Simulation summary

| compound | space group | theory | remark | result |
|---|---|---|---|---|
| ordered ScTe0.5Se0.5 | R3m, rhombohedral | r2SCAN+rVV10 | - | crystal elongation from the Wulff construction 1; Wulff shape flatness 1.02; largest {hkl} Wulff area fraction 64 %; mean specific surface energy of the Wulff polyhedron 0.86 J/m2; 5 nm particle formation energy -1.438 eV/atom; sphericity of the equilibrium crystal shape 0.90 |
| Rb2Sr2GeNb2O10 | P4/mmm, tetragonal | r²SCAN | - | crystal elongation from the Wulff construction 1; largest {hkl} Wulff area fraction 74 %; mean specific surface energy of the Wulff polyhedron 0.34 J/m2 |
| Li8Ti12B32F | R3m, rhombohedral | r²SCAN | - | crystal elongation from the Wulff construction 1; Wulff shape flatness 10.41; largest {hkl} Wulff area fraction 82 %; mean specific surface energy of the Wulff polyhedron 0.70 J/m2; sphericity of the equilibrium crystal shape 0.44 |
| SrPtO3 | Cmcm, orthorhombic | r²SCAN | - | crystal elongation from the Wulff construction 1.08; Wulff shape flatness 1.05; largest {hkl} Wulff area fraction 45 %; mean specific surface energy of the Wulff polyhedron 1.38 J/m2; 5 nm particle formation energy -1.583 eV/atom; sphericity of the equilibrium crystal shape 0.93 |
| SnVO2 | R-3m | r²SCAN | - | crystal elongation from the Wulff construction 1; Wulff shape flatness 1.55; largest {hkl} Wulff area fraction 37 %; mean specific surface energy of the Wulff polyhedron 0.54 J/m2; 5 nm particle formation energy -1.820 eV/atom; sphericity of the equilibrium crystal shape 0.88 |
| CsBa2W2ReO12 | P2/c | r²SCAN | - | crystal elongation from the Wulff construction 1.17; Wulff shape flatness 3.02; largest {hkl} Wulff area fraction 58 %; mean specific surface energy of the Wulff polyhedron 0.25 J/m2; 5 nm particle formation energy -2.544 eV/atom; sphericity of the equilibrium crystal shape 0.72 |
| V2O5 | P4/n, tetragonal | r²SCAN | - | crystal elongation from the Wulff construction 1; Wulff shape flatness 2.85; largest {hkl} Wulff area fraction 37 %; mean specific surface energy of the Wulff polyhedron 0.25 J/m2; 5 nm particle formation energy -2.447 eV/atom; sphericity of the equilibrium crystal shape 0.78 |
| LiTi16Ta5C14O9 | P1 | r²SCAN | - | crystal elongation from the Wulff construction 1.06; Wulff shape flatness 1.23; largest {hkl} Wulff area fraction 26 %; mean specific surface energy of the Wulff polyhedron 1.51 J/m2; 5 nm particle formation energy -1.573 eV/atom; sphericity of the equilibrium crystal shape 0.83 |
| InSi18As6 | C2/m, monoclinic | r²SCAN | - | crystal elongation from the Wulff construction 1.04; Wulff shape flatness 8.87; largest {hkl} Wulff area fraction 83 %; sphericity of the equilibrium crystal shape 0.46 |
| SnV6O12 | R-3, rhombohedral | r²SCAN | - | crystal elongation from the Wulff construction 1; Wulff shape flatness 1.03; mean specific surface energy of the Wulff polyhedron 0.93 J/m2; 5 nm particle formation energy -2.401 eV/atom |
| AgSbSe2 | R-3m | r2SCAN+rVV10 | - | crystal elongation from the Wulff construction 1.07; Wulff shape flatness 1; largest {hkl} Wulff area fraction 50 %; mean specific surface energy of the Wulff polyhedron 0.42 J/m2; 5 nm particle formation energy -0.140 eV/atom; sphericity of the equilibrium crystal shape 0.93 |
| Mg2V4B9 | Cmcm | r²SCAN | - | crystal elongation from the Wulff construction 1.12; Wulff shape flatness 1.18; mean specific surface energy of the Wulff polyhedron 2.57 J/m2; 5 nm particle formation energy -0.341 eV/atom; sphericity of the equilibrium crystal shape 0.92 |
| Hf5Tl2B8 | P-6m2 | r²SCAN | - | crystal elongation from the Wulff construction 1; largest {hkl} Wulff area fraction 84 %; mean specific surface energy of the Wulff polyhedron 0.58 J/m2 |
| Li2SrRuSi | P4/nmm, tetragonal | r²SCAN | - | crystal elongation from the Wulff construction 1; Wulff shape flatness 3.29; largest {hkl} Wulff area fraction 63 %; mean specific surface energy of the Wulff polyhedron 0.54 J/m2; 5 nm particle formation energy -0.246 eV/atom; sphericity of the equilibrium crystal shape 0.72 |
| RbCuSe | Pnma, orthorhombic | r2SCAN+rVV10 | - | crystal elongation from the Wulff construction 1.14; Wulff shape flatness 1.06; largest {hkl} Wulff area fraction 54 %; mean specific surface energy of the Wulff polyhedron 0.29 J/m2; 5 nm particle formation energy -0.708 eV/atom; sphericity of the equilibrium crystal shape 0.86 |
| Rb3Zr2I7 | P2/m | r2SCAN+rVV10 | - | crystal elongation from the Wulff construction 1.43; Wulff shape flatness 1.72; largest {hkl} Wulff area fraction 46 %; mean specific surface energy of the Wulff polyhedron 0.20 J/m2; 5 nm particle formation energy -1.288 eV/atom; sphericity of the equilibrium crystal shape 0.80 |
| Sc9Mg3O2 | P-3m1, trigonal | r²SCAN | - | crystal elongation from the Wulff construction 1; Wulff shape flatness 1.05; largest {hkl} Wulff area fraction 37 %; mean specific surface energy of the Wulff polyhedron 1.17 J/m2; 5 nm particle formation energy -0.729 eV/atom; sphericity of the equilibrium crystal shape 0.93 |
| CsTb7Ni4Cu12Si14Sb2 | P4mm, tetragonal | r²SCAN | - | crystal elongation from the Wulff construction 1; Wulff shape flatness 5; largest {hkl} Wulff area fraction 73 %; mean specific surface energy of the Wulff polyhedron 0.61 J/m2; 5 nm particle formation energy -0.526 eV/atom; sphericity of the equilibrium crystal shape 0.62 |
| Tl2HfO3 | Pnma, orthorhombic | r²SCAN | - | crystal elongation from the Wulff construction 2.67; Wulff shape flatness 1.07; largest {hkl} Wulff area fraction 64 %; mean specific surface energy of the Wulff polyhedron 0.30 J/m2; 5 nm particle formation energy -2.173 eV/atom; sphericity of the equilibrium crystal shape 0.78 |
| hexagonal W2N3 | - | r2SCAN+rVV10 | - | crystal elongation from the Wulff construction 1; Wulff shape flatness 5.77; largest {hkl} Wulff area fraction 73 %; mean specific surface energy of the Wulff polyhedron 0.63 J/m2; 5 nm particle formation energy -0.151 eV/atom; sphericity of the equilibrium crystal shape 0.59 |
| Y5Si4 | P2_1/c, monoclinic | r²SCAN | - | crystal elongation from the Wulff construction 1.05; Wulff shape flatness 1.04; largest {hkl} Wulff area fraction 18 %; mean specific surface energy of the Wulff polyhedron 1.24 J/m2; 5 nm particle formation energy -0.608 eV/atom; sphericity of the equilibrium crystal shape 0.96 |
| AgSn4Se5 | I4/m, tetragonal | r2SCAN+rVV10 | - | crystal elongation from the Wulff construction 1; Wulff shape flatness 1.08; largest {hkl} Wulff area fraction 25 %; mean specific surface energy of the Wulff polyhedron 0.41 J/m2; 5 nm particle formation energy -0.314 eV/atom; sphericity of the equilibrium crystal shape 0.95 |
| Sc3Ti5N8 | R-3m, rhombohedral | r²SCAN | - | crystal elongation from the Wulff construction 1; Wulff shape flatness 1; largest {hkl} Wulff area fraction 100 %; mean specific surface energy of the Wulff polyhedron 1.42 J/m2; 5 nm particle formation energy -1.894 eV/atom; sphericity of the equilibrium crystal shape 0.81 |
| Bi4InTe7 | P-3m1, trigonal | r2SCAN+rVV10 | - | crystal elongation from the Wulff construction 1; Wulff shape flatness 2.54; largest {hkl} Wulff area fraction 51 %; mean specific surface energy of the Wulff polyhedron 0.29 J/m2; 5 nm particle formation energy -0.184 eV/atom; sphericity of the equilibrium crystal shape 0.80 |
| Cs2Ti9Pb5Bi6 | Fmmm | r2SCAN+rVV10 | - | crystal elongation from the Wulff construction 1.04; Wulff shape flatness 5.11; largest {hkl} Wulff area fraction 73 %; mean specific surface energy of the Wulff polyhedron 0.36 J/m2; 5 nm particle formation energy -0.174 eV/atom; sphericity of the equilibrium crystal shape 0.60 |
| aragonite-type LaBO3 | - | r²SCAN | - | crystal elongation from the Wulff construction 1.03; Wulff shape flatness 1.28; largest {hkl} Wulff area fraction 30 %; mean specific surface energy of the Wulff polyhedron 0.89 J/m2; 5 nm particle formation energy -3.253 eV/atom; sphericity of the equilibrium crystal shape 0.92 |
| Ca3Ga3Ge3O14 | P321, trigonal | r²SCAN | with most of the surface rearranged | crystal elongation from the Wulff construction 1; Wulff shape flatness 1; largest {hkl} Wulff area fraction 79 %; mean specific surface energy of the Wulff polyhedron 0.76 J/m2; 5 nm particle formation energy -2.203 eV/atom; sphericity of the equilibrium crystal shape 0.93 |
| BaAl2Ge2 | Pnma, orthorhombic | r2SCAN+rVV10 | - | crystal elongation from the Wulff construction 1.03; Wulff shape flatness 1.07; largest {hkl} Wulff area fraction 23 %; mean specific surface energy of the Wulff polyhedron 0.95 J/m2; 5 nm particle formation energy -0.327 eV/atom; sphericity of the equilibrium crystal shape 0.95 |
| Na5Al32Ge4 | P4mm, tetragonal | r2SCAN+rVV10 | - | crystal elongation from the Wulff construction 1; Wulff shape flatness 2.55; largest {hkl} Wulff area fraction 55 %; mean specific surface energy of the Wulff polyhedron 0.64 J/m2; 5 nm particle formation energy 0.062 eV/atom; sphericity of the equilibrium crystal shape 0.79 |
| Nd4As3Se | I4/mmm, tetragonal | r2SCAN+rVV10 | - | crystal elongation from the Wulff construction 1.03; Wulff shape flatness 1; largest {hkl} Wulff area fraction 67 %; mean specific surface energy of the Wulff polyhedron 0.82 J/m2; 5 nm particle formation energy -1.731 eV/atom; sphericity of the equilibrium crystal shape 0.81 |
| Hf4Sn2N3 | R-3m, rhombohedral | r²SCAN | - | crystal elongation from the Wulff construction 1; Wulff shape flatness 1.01; largest {hkl} Wulff area fraction 34 %; mean specific surface energy of the Wulff polyhedron 1.15 J/m2; 5 nm particle formation energy -1.065 eV/atom; sphericity of the equilibrium crystal shape 0.91 |
| ScB4 | P4/mbm | r²SCAN | - | crystal elongation from the Wulff construction 1; Wulff shape flatness 1.09; mean specific surface energy of the Wulff polyhedron 1.74 J/m2; 5 nm particle formation energy -0.393 eV/atom; sphericity of the equilibrium crystal shape 0.91 |